Task: estimate the r2SCAN with HSE06 band edges result for interstitial As in anatase TiO2 (I41/amd) (in the growth that favours it most, with chemical potentials relative to the elements of 0 eV for As) (remark: a lower state may be missing; not checked against measurements).
Answer: E_f(q = +3, EF = E_VBM) -5.67 eV

Task: estimate the r2SCAN with HSE06 band edges result for titanium on the silicon site (Ti_Si) in beta-Si3N4 (best-case growth conditions for incorporation, μ_Ti = -2.87 eV and μ_Si = -1.6 eV with the elemental standard states as zero) (remark: an unsure finite-size correction; not checked against measurements).
Answer: E_f(q = -3, EF = E_VBM) 16.74 eV and E_f(q = -4, EF = E_VBM) 22.64 eV

Q: What does r2SCAN with HSE06 band edges give for Ge on C's site in B4C (Cm) (on the 2a site with 6 B neighbours at a mean 1.74 Å, in the growth that favours it most, with chemical potentials relative to the elements of 0 eV for Ge and -0.55 eV for C) (remark: not checked against measurements)?
A: The E_f(q = 0, EF = E_VBM) is 1.99 eV, the E_f(q = -2, EF = E_VBM) is 9.74 eV and the defect formation energy at mid-gap is 1.99 eV.

Q: What does r2SCAN with HSE06 band edges give for B on Zr's site in ZrO2 (Pca21) (with chemical potentials relative to the elements of 0 eV for B and 0 eV for Zr) (remark: not checked against measurements)?
A: The E_f(q = +3, EF = E_VBM) is 4.70 eV, the E_f(q = +2, EF = E_VBM) is 5.19 eV, the E_f(q = +1, EF = E_VBM) is 6.02 eV, the E_f(q = -1, EF = E_VBM) is 8.35 eV and the defect formation energy at mid-gap is 5.60 eV.

Task: estimate the hybrid DFT (HSE06) result for potassium on the gallium site (K_Ga) in monoclinic Ga2O3 (4i Wyckoff site, 6 O neighbours, mean distance 2.00 Å, chemical potentials set to the elemental phases) (remark: not checked against measurements).
Answer: E_f(q = 0, EF = E_VBM) 8.41 eV

Task: estimate the r2SCAN with HSE06 band edges + a polaron self-interaction correction result for zinc on the indium site (Zn_In) in ordered In0.125Al0.875N (Cm, no. 8) (ordered alloy, Δμ_Zn = -0.03 eV and Δμ_In = 0 eV relative to the elemental phases) (remark: not checked against measurements).
Answer: E_f(q = 0, EF = E_VBM) 1.07 eV

Q: What does r2SCAN+rVV10 with HSE06 band edges give for silicon on the boron site (Si_B) in hexagonal BN (best-case growth conditions for incorporation, μ_Si = 0 eV and μ_B = -0.47 eV with the elemental standard states as zero) (remark: not converged with the cell's size; not checked against measurements)?
A: The E_f(q = +1, EF = E_VBM) is -0.38 eV, the E_f(q = 0, EF = E_VBM) is 3.17 eV, the E_f(q = -1, EF = E_VBM) is 6.86 eV and the defect formation energy at mid-gap is 2.37 eV.

Task: estimate the r2SCAN with HSE06 band edges result for a silicon interstitial (Si_i) in ferroelectric LiTaO3 (R3c, no. 161) (optimal growth conditions for doping, Si at -0.76 eV on a chemical-potential scale where the pure element is 0) (remark: a lower state may be missing; not checked against measurements).
Answer: E_f(q = +2, EF = E_VBM) -5.38 eV

Task: estimate the r2SCAN with HSE06 band edges result for phosphorus on the hafnium site (P_Hf) in monoclinic HfO2 (P2_1/c, no. 14) (best-case growth conditions for incorporation, μ_P = 0 eV and μ_Hf = -4.33 eV with the elemental standard states as zero) (remark: not checked against measurements).
Answer: E_f(q = +1, EF = E_VBM) -0.13 eV, E_f(q = 0, EF = E_VBM) 3.26 eV, E_f(q = -1, EF = E_VBM) 5.95 eV and defect formation energy at mid-gap 2.71 eV

Task: estimate the r2SCAN+rVV10 with HSE06 band edges result for a copper interstitial (Cu_i) in wurtzite CdSe (optimal growth conditions for doping, Cu at 0 eV on a chemical-potential scale where the pure element is 0) (remark: a lower state may be missing; not checked against measurements).
Answer: E_f(q = +1, EF = E_VBM) -0.12 eV and defect formation energy at mid-gap 0.67 eV

Task: estimate the r2SCAN with HSE06 band edges + a hydrogenic model with r2SCAN's band mass result for phosphorus on the silicon site (P_Si) in 4H-SiC (P6_3mc, no. 186) (site 2a, first shell 4 × C at 1.88 Å on average, in the dopant's best-case growth limit, with P at 0 eV and Si at -0.59 eV versus their elemental reference phases) (remark: not checked against measurements).
Answer: E_f(q = 0, EF = E_VBM) 1.75 eV

Task: estimate the r2SCAN with HSE06 band edges result for Hf on Nb's site in B-Nb2O5 (C2/c) (in the growth that favours it most, with chemical potentials relative to the elements of -9.21 eV for Hf and -7.36 eV for Nb) (remark: not checked against measurements).
Answer: E_f(q = -1, EF = E_VBM) 3.03 eV and defect formation energy at mid-gap 1.00 eV